Calculated properties

## GaN, Mn–Sc defect pair (Mn_Ga–Sc_Ga), charge -1, spin 5/2, about Cs symmetry, nucleus: Ga with 4 N at 1.90 to 1.97 Å, 3.18 Å from the atom with the most spin, mean of 2 alike
HSE06 results
⁶⁹Ga quadrupole coupling constant: -12.5 MHz
quadrupole asymmetry parameter: 0.16
∫(ρ↑ − ρ↓) dV over the atom's Voronoi cell: 0.008 electrons
site-projected net spin of s character (PAW sphere): 0.002 electrons
p-orbital spin population in the atom's PAW sphere: 0.003 electrons
atomic d spin population ρd (PAW sphere): 0.002 electrons